Simulation summary

At the HSE06 hybrid DFT level, Ga on Si's site next to Zr on Si's site in alpha-quartz SiO2 in P3221 shows a binding energy of the complex (E_F at midgap, isolated defects minus complex) of -0.13 eV, a binding energy of the complex (E_F at the CBM, isolated defects minus complex) of -0.41 eV and a binding energy of the complex (neutral defects, isolated defects minus complex) of 0.14 eV. At the HSE06 hybrid DFT level, a pair made of a substitutional platinum impurity and the silicon self-interstitial (Pt_Si–Siᵢ) in diamond cubic silicon in Fd3̄m, No. 227 (remark: Pt_Si–Si_i(+1) has rearranged away from the named sites) shows a binding energy of the complex (E_F at the VBM, isolated defects minus complex) of 2.10 eV. According to PBE0, a pair made of a phosphorus dopant on a silicon site and an yttrium dopant on a hafnium site (PSi–YHf) in zircon-type hafnium orthosilicate has a binding energy of the complex (P_Si• + Y_Hf× → (P_Si-Y_Hf)•, isolated defects minus complex) of 0.19 eV, a binding energy of the complex (P_Si• + Y_Hf′ → (P_Si-Y_Hf)×, isolated defects minus complex) of 0.49 eV and a binding energy of the complex (P_Si′ + Y_Hf′ → (P_Si-Y_Hf)′′, isolated defects minus complex) of 0.00 eV. According to PBE0, a pair made of a gallium dopant on a hafnium site and a magnesium dopant on a hafnium site (GaHf–MgHf) in HZO in Pc, No. 7 (ordered alloy phase) has a binding energy of the complex (Ga_Hf′ + Mg_Hf′′ → (Ga_Hf-Mg_Hf)′′′, isolated defects minus complex) of -0.19 eV. At the HSE06 hybrid DFT level, a pair made of a scandium dopant on a gallium site and fluorine at an interstitial site (Sc_Ga–Fᵢ) in wurtzite gallium(III) nitride (remark: Sc_Ga–F_i can rearrange into a lower defect; F_i can rearrange into a lower defect) shows a binding energy of the complex (Sc_Ga× + Fᵢ′ → (Sc_Ga-Fᵢ)′, isolated defects minus complex) of 0.74 eV. At the PBE0 level, a pair made of a gallium dopant on a tin site and an antimony dopant on a tin site (GaSn–SbSn) in rutile stannic oxide shows a binding energy of the complex (Ga_Sn• + Sb_Sn• → (Ga_Sn-Sb_Sn)••, isolated defects minus complex) of -0.19 eV, a binding energy of the complex (Ga_Sn× + Sb_Sn• → (Ga_Sn-Sb_Sn)•, isolated defects minus complex) of 0.15 eV and a binding energy of the complex (Ga_Sn′ + Sb_Sn• → (Ga_Sn-Sb_Sn)×, isolated defects minus complex) of 0.46 eV. At the HSE06 hybrid DFT level, a pair made of a scandium dopant on a zirconium site and a silicon dopant on a zirconium site (ScZr–SiZr) in monoclinic zirconium dioxide shows a binding energy of the complex (E_F at midgap, isolated defects minus complex) of 0.26 eV and a binding energy of the complex (neutral defects, isolated defects minus complex) of 0.55 eV. At the r2SCAN meta-GGA level, a pair made of a silicon dopant on an aluminum site and a silicon dopant on an aluminum site (SiAl–SiAl) in w-aluminum nitride shows a binding energy of the complex (Si_Al• + Si_Al• → (Si_Al-Si_Al)••, isolated defects minus complex) of -0.62 eV and a binding energy of the complex (Si_Al′ + Si_Al• → (Si_Al-Si_Al)×, isolated defects minus complex) of 0.80 eV. According to HSE06 hybrid DFT, a pair made of a chlorine dopant on a selenium site and a tungsten vacancy (ClSe–VW) in 2H-tungsten diselenide in P6₃/mmc, No. 194 has a binding energy of the complex (E_F at the VBM, isolated defects minus complex) of 1.25 eV, a binding energy of the complex (E_F at midgap, isolated defects minus complex) of 1.92 eV, a binding energy of the complex (E_F at the CBM, isolated defects minus complex) of 2.30 eV and a binding energy of the complex (neutral defects, isolated defects minus complex) of 2.50 eV. According to PBE0, a pair made of an aluminum dopant on a hafnium site and a zirconium dopant on a hafnium site (AlHf–ZrHf) in monoclinic hafnia (remark: the host may rearrange around Al_Hf–Zr_Hf(+1); the host may rearrange around Al_Hf(+1)) has a binding energy of the complex (Al_Hf• + Zr_Hf× → (Al_Hf-Zr_Hf)•, isolated defects minus complex) of 0.02 eV. At the HSE06 hybrid DFT level, a pair made of a nitrogen dopant on an oxygen site and fluorine at an interstitial site (N_O–Fᵢ) in IGZO in P2/m, No. 10 (ordered alloy phase) (remark: N_O–F_i(+2) can rearrange into a lower defect; N_O–F_i can rearrange into a lower defect; the host may rearrange around N_O(+3); N_O(+3) may not be converged; F_i can rearrange into a lower defect) shows a binding energy of the complex (N_O••• + Fᵢ′ → (N_O-Fᵢ)••, isolated defects minus complex) of 1.38 eV. According to HSE06 hybrid DFT, Al on Ti's site next to Mg on Ti's site in anatase TiO2 in I41/amd has a binding energy of the complex (E_F at midgap, isolated defects minus complex) of -0.14 eV and a binding energy of the complex (E_F at the CBM, isolated defects minus complex) of -0.14 eV.